DFT results

* a shorted capacitor of polar (Pca21) Hf0.5Zr0.5O2 (001) between Ni(001) electrodes, 4 cation planes thick, ordered alloy, fcc Ni strained to fit the film, abrupt single-domain model, polarization counted from cubic fluorite, at the interface that the polarization points toward: r²SCAN+rVV10 (remark: not checked against measurements) surface density of contacts between the film's Zr and the electrode's Ni 20.8 per nm², minimum distance between Zr in the film and Ni in the electrode 2.55 angstrom, mean contact distance d(Zr_film–Ni_electrode) 3.12 angstrom